interstitial H in amorphous SnO2 by DD-PBE0 (remark: a learned potential made the glass; not checked against measurements; some of its traps are shallow in r2SCAN, and may ionise in a larger cell) -> standard deviation over samples of the +1/-1 transition level, between each charge's most stable site 0.14 eV